amorphous InGaZnO4, Zn atom (bonded to 5 O; to 4 O without the defect; 3.74 Å from the defect) at an O vacancy (charge +2; the missing O was bonded to 3 In and 1 Zn; nearest metals In at 2.2 Å, In at 2.4 Å, Zn at 2.5 Å, In at 2.5 Å and Zn at 3.1 Å) / r2SCAN (remark: such values missed their lab check; a learned potential made the glass) / quadrupole coupling C_Q of ⁶⁷Zn: 14.8 MHz / field-gradient asymmetry η: 0.89